{"compound": "orthorhombic Ba1 O4 Tm2", "space_group": "#62", "system": "(001)-oriented surface", "method": "DFT-r2SCAN", "remark": "4f levels left out", "IP [eV]": 4.9}
{"compound": "CaCoSi2", "space_group": "Pbcm", "system": "(010) surface", "method": "RPBE", "energy of nitrogen adsorption with the revised Perdew–Burke–Ernzerhof (RPBE) functional [eV]": -1.10}
{"compound": "rhombohedral Cl4 In3 K1", "space_group": "#160", "system": "(40-41)-oriented surface", "method": "r2SCAN+rVV10", "surface energy γ [J m⁻²]": 0.2}
{"compound": "monoclinic S9 Sc2 Zr3", "space_group": "#12", "method": "DFT-r2SCAN", "weighted surface energy of the Wulff shape [J m⁻²]": 0.40, "largest {hkl} Wulff area fraction [%]": 42, "Wulff shape flatness": 2.49, "particle elongation (Gibbs–Wulff construction)": 1.01, "degree of sphericity of the equilibrium crystal habit": 0.79, "ΔEf (5 nm particle) [eV/atom]": -1.838}
{"compound": "orthorhombic Fe1 Ga6 Ni1", "space_group": "#31", "method": "r2SCAN+rVV10", "calculated E_gap [eV]": 0.0}
{"compound": "BiO(NO3)", "space_group": "P21/m", "method": "DFT-HSE06", "calculated E_gap [eV]": 3.9}
{"compound": "Al2Si2Se7", "space_group": "C2", "method": "DD-RSH-CAM with spin-orbit coupling", "calculated E_gap [eV]": 3.5}
{"compound": "triclinic Ba13 Nb14 O42", "space_group": "#2", "method": "DFT-r2SCAN", "cell volume per atom [Å³ per atom]": 14}
{"compound": "ZnAlON", "space_group": "P41", "method": "DFT-r2SCAN", "formation enthalpy [eV/atom]": -1.7}
{"compound": "tetragonal Al1 Ni5 Si1", "space_group": "#123", "method": "DFT-r2SCAN", "G-modulus [GPa]": 82, "Young's modulus [GPa]": 216}
{"compound": "tetragonal As1 La1 Te1 Yb1", "space_group": "#123", "system": "face: (0 0 1)", "method": "r2SCAN+rVV10", "area fraction of {001} facets in the Wulff shape [%]": 38}
{"compound": "monoclinic Fe7 O16 Si4 Zn1", "space_group": "#7", "method": "r2SCAN+U", "formation enthalpy [eV/atom]": -2.2}